First-principles data

r²SCAN-D4//ωB97X-D3(BJ) run on loss of neutral OAc on electron ionization of gas-phase Li(OAc) to leave Li⁺ and 2 free electrons (remark: not checked against measurements) finished: thermochemical threshold at 0 K = 10.16 eV
ωB97M-V//ωB97X-D3(BJ) run on gas-phase EI fragmentation pathway AsOBr + e⁻ → AsBr + O⁺ + 2e⁻ (remark: not checked against measurements) finished: thermochemical threshold at 0 K = 18.83 eV
PBE0-D3(BJ)//ωB97X-D3(BJ) run on reaction GeH2(CF3)(g) + e⁻ → GeH2(g) + CF3⁺(g) + 2e⁻ (remark: not checked against measurements) finished: thermochemical threshold at 0 K = 11.15 eV
ωB97M-V//ωB97X-D3(BJ) run on the gas-phase dissociative electron attachment e⁻ + MoOCl(NEt2) → MoCl(NEt2)⁻ + O (remark: not checked against measurements; a ground state's spin is unsure) finished: thermochemical threshold at 0 K = 5.38 eV
PBE0-D3(BJ)//ωB97X-D3(BJ) run on gas-phase negative ion formation via e⁻ + CuHCl → CuCl⁻ + H (remark: not checked against measurements) finished: thermochemical threshold at 0 K = 0.08 eV
B2GP-PLYP-D3(BJ)//ωB97X-D3(BJ) run on TeOBr⁺ + Br + 2e⁻ channel in electron ionization of gaseous TeOBr2 (remark: not checked against measurements) finished: thermochemical threshold at 0 K = 10.92 eV
r²SCAN-D4//ωB97X-D3(BJ) run on gas-phase dissociative ionization e⁻ + SiH2(SMe2) → SiH2⁺ + Me2S + 2 e⁻ (remark: not checked against measurements) finished: thermochemical threshold at 0 K = 10.22 eV
PBE0-D3(BJ)//ωB97X-D3(BJ) run on the gas-phase dissociative electron attachment e⁻ + CoCp(NH3) → CoCp⁻ + NH3 (remark: not checked against measurements; a structure keeps a stray imaginary mode) finished: thermochemical threshold at 0 K = 0.51 eV
PBE0-D3(BJ)//ωB97X-D3(BJ) run on gas-phase EI fragmentation pathway IrBr(CO)3 + e⁻ → Ir(CO)3 + Br⁺ + 2e⁻ (remark: not checked against measurements) finished: thermochemical threshold at 0 K = 15.22 eV
CCSD(T)//ωB97X-D3(BJ) run on gas-phase dissociative electron attachment e⁻ + BH2Me → BHMe⁻ + H (remark: not checked against measurements) finished: thermochemical threshold at 0 K = 4.35 eV
ωB97M-V//ωB97X-D3(BJ) run on gas-phase ion-pair formation e⁻ + Nb(NtBu)(OH)2 → Nb(NtBu)(OH)⁺ + OH⁻ + e⁻ (remark: not checked against measurements) finished: thermochemical threshold at 0 K = 9.95 eV
ωB97M-V//ωB97X-D3(BJ) run on gas-phase dissociative electron attachment e⁻ + SiH3(NHMe) → SiH3 + NHMe⁻ (remark: not checked against measurements) finished: thermochemical threshold at 0 K = 3.72 eV
r²SCAN-D4//ωB97X-D3(BJ) run on loss of F⁻ from SF4Cl on gas-phase electron attachment to leave neutral SF3Cl (remark: not checked against measurements) finished: thermochemical threshold at 0 K = -1.10 eV
B2GP-PLYP-D3(BJ)//ωB97X-D3(BJ) run on gas-phase ion-pair formation e⁻ + SbCl2(NHMe) → SbCl2⁻ + NHMe⁺ (rearranged) + e⁻ (remark: not checked against measurements; a ground state's spin is unsure) finished: thermochemical threshold at 0 K = 6.78 eV
r²SCAN-D4//ωB97X-D3(BJ) run on the gas-phase ion-pair formation e⁻ + SiF4(NMe3) → SiF3(NMe3)⁺ + F⁻ + e⁻ (remark: not checked against measurements) finished: thermochemical threshold at 0 K = 8.35 eV
ωB97M-V//ωB97X-D3(BJ) run on electron-impact fragmentation of SnHCl gas into the cation SnH⁺ and the atomic anion Cl⁻ (remark: not checked against measurements) finished: thermochemical threshold at 0 K = 7.53 eV